Ca₃S₂Se in P-6m2, No. 187, (11-20) facet, 4.0 Å slab by DFT-r2SCAN -> mean distance to the nearest neighbour 2.678 Å, distance between the film's outermost nuclei 2.583 Å, shortest distance between two atoms 2.638 Å
InAlAs₂ in P3m1, No. 156, (11-20) facet, 6.2 Å slab by DFT-r2SCAN -> mean distance to the nearest neighbour 2.485 Å, distance between the film's outermost nuclei 4.762 Å, shortest distance between two atoms 2.415 Å
Sb₄SSe₂Te₃ in Cm, No. 8, two-dimensional (2D) nanosheet, 1 layer thick by PBE+D3(BJ) -> mean distance to the nearest neighbour 2.891 Å, height between the outermost atoms 7.059 Å, lattice constant a 4.103 Å, lattice constant b 7.109 Å
CoFe, (010)-oriented film, approx. thickness: 12 Å, orientation: {110} (parent cubic basis), substitution: W for outermost Fe by DFT-PBEsol -> mean distance to the nearest neighbour 2.406 Å, height between the outermost atoms 10.23 Å, distance from a replaced site to the nearest atom of the rest of the film 2.416 Å
NiCuIn in P3m1, No. 156, (11-20) facet, 6.5 Å slab by DFT-PBE -> mean distance to the nearest neighbour 2.568 Å, distance between the film's outermost nuclei 5.200 Å, shortest distance between two atoms 2.486 Å
CaMn₂Ge₂ in I4/mmm, No. 139, (100) facet, 5.9 Å slab by DFT-PBEsol -> mean distance to the nearest neighbour 2.517 Å, distance between the film's outermost nuclei 4.104 Å, shortest distance between two atoms 2.366 Å
CdO in F-43m, No. 216, (110) facet, 5.4 Å slab by DFT-PBEsol -> mean distance to the nearest neighbour 2.114 Å, distance between the film's outermost nuclei 3.622 Å, shortest distance between two atoms 2.079 Å
GaSb, (110) facet, 4.4 Å slab by DFT-PBE -> mean distance to the nearest neighbour 2.642 Å, distance between the film's outermost nuclei 2.775 Å, shortest distance between two atoms 2.642 Å